DFT results

ωB97M-V//ωB97X-D3(BJ) gives gaseous InMeCl (name: chloro(methyl)indium) a In 5s share of the orbital emptied by vertical ionization of 33 %, a In 5p share of the orbital emptied by vertical ionization of 25 %, a C 2p share of the orbital emptied by vertical ionization of 20 %, a Cl 3p share of the orbital emptied by vertical ionization of 12 %, a share of the orbital emptied by vertical ionization that lies outside the free atoms' occupied shells of 7 % and a root-mean-square radius of the orbital emptied by vertical ionization of 2.0 Å.
ωB97M-V//ωB97X-D3(BJ) gives gaseous InFBr (name: bromofluoroindium) a In 5s share of the orbital emptied by vertical ionization of 45 %, a Br 4p share of the orbital emptied by vertical ionization of 25 %, a In 5p share of the orbital emptied by vertical ionization of 14 %, a F 2p share of the orbital emptied by vertical ionization of 10 %, a share of the orbital emptied by vertical ionization that lies outside the free atoms' occupied shells of 6 % and a root-mean-square radius of the orbital emptied by vertical ionization of 2.0 Å.
ωB97M-V//ωB97X-D3(BJ) gives gaseous InMe(OtBu) (name: (tert-butoxo)(methyl)indium) a In 5s share of the orbital emptied by vertical ionization of 32 %, a In 5p share of the orbital emptied by vertical ionization of 25 %, a C 2p share of the orbital emptied by vertical ionization of 19 %, a O 2p share of the orbital emptied by vertical ionization of 12 %, a share of the orbital emptied by vertical ionization that lies outside the free atoms' occupied shells of 7 % and a root-mean-square radius of the orbital emptied by vertical ionization of 2.1 Å.
ωB97M-V//ωB97X-D3(BJ) gives gaseous InCl(NMe2) (name: chloro(dimethylamido)indium) a In 5s share of the orbital emptied by vertical ionization of 47 %, a Cl 3p share of the orbital emptied by vertical ionization of 26 %, a In 5p share of the orbital emptied by vertical ionization of 13 %, a N 2p share of the orbital emptied by vertical ionization of 6 % and a root-mean-square radius of the orbital emptied by vertical ionization of 2.1 Å.